Calculated properties

* monoclinic Co1 Cr6 Nb2 Ni1 V2 (P2/m, monoclinic): r²SCAN crystallographic density Dx 7.799 g/cc, mean nearest-neighbour (NN) spacing 2.439 Å, lattice parameter a 4.886 Å, b lattice parameter 4.649 Å, c 6.736 Å, conventional unit cell angle β 93.52 °
* orthorhombic Bi2 Li1 Na1 Te4 (Imma, orthorhombic), ordered, space group Imma, 62% unlike pairs: r²SCAN crystallographic density Dx 6.434 g/cc, mean nearest-neighbour (NN) spacing 3.115 Å, lattice parameter a 8.851 Å, b lattice parameter 12.64 Å, c 8.840 Å